DFT results

Formula	Symmetry	Case	Method	Formation energy from the elements [eV/atom]
KNbMoO6	Cc	-	r²SCAN+rVV10	-2.5
Sc2Te3	Fddd	-	r²SCAN	-1.4
Ru2TiP3	Pnma	no spin	r²SCAN+rVV10	-0.8
SnCo3Si	Pmmm	-	r²SCAN	0.1
Nb5B3	I4/mcm	-	r²SCAN	-0.6
AlIn4P5	I-4	-	r²SCAN	-0.4
IrNi2Fe2	Cmcm	-	r²SCAN	-0.1
Ca2LaGaS5	Cmc21	-	r²SCAN	-2.0
Rh2Si3Bi	R-3m	-	r²SCAN	-0.2
Bi2YCs3Se6	C2/m	-	r²SCAN+rVV10	-1.3
LiAuIn2	Fm-3m	-	r²SCAN+rVV10	-0.3
Ba3NbO6	P1	-	r²SCAN	-2.9